Simulation summary

Compound	Space group	Theory	avg. Bader charge (Ag) [e]	avg. Bader charge (Zn) [e]	avg. Bader charge (Al) [e]
Ag$_{4}$Zn$_{2}$Al	Cmmm	r2SCAN meta-GGA	-0.35	0.18	1.06